DFT results

When V migration by the interstitial mechanism in CuAu-I ordered InGaAs2 (space group P-4m2) (an ordered alloy, path: the lowest for long-range travel within one plane, charge +2) is calculated with r2SCAN (remark: an unconfirmed saddle; not checked against measurements), the migration barrier at a hydrostatic volumetric strain of -1.5% is 1.115 eV, the migration barrier at a hydrostatic volumetric strain of +1.5% is 0.961 eV, the migration energy at -2% biaxial strain in the (001) plane is 1.110 eV, the migration energy at +2% biaxial strain in the (001) plane is 0.950 eV, the lowest migration barrier over all orientations with uniaxial stress along tetragonal [100] giving -1% strain is 1.063 eV and the lowest migration barrier over all orientations with uniaxial stress along tetragonal [100] giving +1% strain is 1.026 eV.
We ran r2SCAN on Ru interstitial migration in zircon-type HfSiO4 (path: the lowest for long-range travel along one line, charge +1) (remark: a change of spin could lower the barrier; the supercell may bias an open shell's anisotropy; not checked against measurements) and found that its migration barrier at a hydrostatic volumetric strain of -1.5% is 1.400 eV, its migration barrier at a hydrostatic volumetric strain of +1.5% is 1.306 eV, its migration energy at -2% biaxial strain in the (001) plane is 1.530 eV, its migration energy at +2% biaxial strain in the (001) plane is 1.129 eV, its migration energy at -1% strain under uniaxial stress along [100], most favorable orientation is 1.430 eV and its migration energy at +1% strain under uniaxial stress along [100], most favorable orientation is 1.335 eV.
We ran PBEsol on Co migration by the vacancy mechanism in Ta (space group Im-3m) (path: the lowest for long-range travel, on Ta's site, paired with a vacancy of Ta) (remark: it may have changed its form; this method missed its lab check) and found that its migration barrier at a hydrostatic volumetric strain of -1.5% is 1.677 eV and its minimum hopping barrier among orientations at ε_biaxial = -2% in the (110) plane is 1.606 eV.
We ran RPBE on vacancy-mediated vanadium diffusion on the Ni sublattice in Ni (path: the lowest for long-range travel) (remark: this method missed its lab check) and found that its migration barrier at a hydrostatic volumetric strain of -1.5% is 1.045 eV, its migration barrier at a hydrostatic volumetric strain of +1.5% is 0.979 eV, its minimum hopping barrier among orientations at ε_biaxial = -2% in the (111) plane is 1.058 eV, its minimum hopping barrier among orientations at ε_biaxial = +2% in the (111) plane is 0.949 eV, its migration energy at -1% strain under uniaxial stress along [100], most favorable orientation is 0.977 eV and its migration energy at +1% strain under uniaxial stress along [100], most favorable orientation is 0.940 eV.
When Sn migration by the vacancy mechanism in rock-salt ZrN (space group Fm-3m) (path: the lowest for long-range travel, on Zr's site, paired with a vacancy of Zr) is calculated with PBEsol (remark: a rival form or path lies close; not checked against measurements), the migration barrier at a hydrostatic volumetric strain of -1.5% is 4.339 eV, the migration barrier at a hydrostatic volumetric strain of +1.5% is 3.826 eV, the minimum hopping barrier among orientations at ε_biaxial = -2% in the (001) plane is 4.494 eV, the minimum hopping barrier among orientations at ε_biaxial = +2% in the (001) plane is 3.434 eV, the migration energy at -1% strain under uniaxial stress along [100], most favorable orientation is 4.144 eV and the migration energy at +1% strain under uniaxial stress along [100], most favorable orientation is 3.940 eV.
When V migration by the vacancy mechanism in θ-TaN (space group P-6m2) (path: the lowest for long-range travel within one plane, on Ta's site, paired with a vacancy of Ta) is calculated with PBEsol (remark: not checked against measurements), the migration barrier at a hydrostatic volumetric strain of -1.5% is 3.582 eV, the migration barrier at a hydrostatic volumetric strain of +1.5% is 3.379 eV, the migration energy at +2% biaxial strain in the (001) plane is 3.127 eV, the migration energy at -1% strain under uniaxial stress along [100], most favorable orientation is 3.427 eV and the migration energy at +1% strain under uniaxial stress along [100], most favorable orientation is 3.390 eV.
When Mo migration by the interstitial mechanism in zinc-blende GaAs (space group F-43m) (path: the lowest for long-range travel, charge +2) is calculated with r2SCAN (remark: a change of spin could lower the barrier; this method missed its lab check), the migration barrier at a hydrostatic volumetric strain of -1.5% is 1.548 eV, the migration barrier at a hydrostatic volumetric strain of +1.5% is 1.342 eV, the minimum hopping barrier among orientations at ε_biaxial = -2% in the (001) plane is 1.566 eV, the minimum hopping barrier among orientations at ε_biaxial = +2% in the (001) plane is 1.289 eV, the migration energy at -1% strain under uniaxial stress along [110], most favorable orientation is 1.465 eV and the migration energy at +1% strain under uniaxial stress along [110], most favorable orientation is 1.395 eV.
We ran r2SCAN on Al interstitial migration in cubic Sc2O3 (space group Ia-3) (path: the lowest for long-range travel, charge +3) (remark: a rival form or path lies close; not checked against measurements) and found that its migration barrier at a hydrostatic volumetric strain of -1.5% is 1.654 eV, its migration barrier at a hydrostatic volumetric strain of +1.5% is 1.730 eV, its minimum hopping barrier among orientations at ε_biaxial = -2% in the (001) plane is 1.583 eV, its minimum hopping barrier among orientations at ε_biaxial = +2% in the (001) plane is 1.634 eV, its migration energy at -1% strain under uniaxial stress along [110], most favorable orientation is 1.625 eV and its migration energy at +1% strain under uniaxial stress along [110], most favorable orientation is 1.660 eV.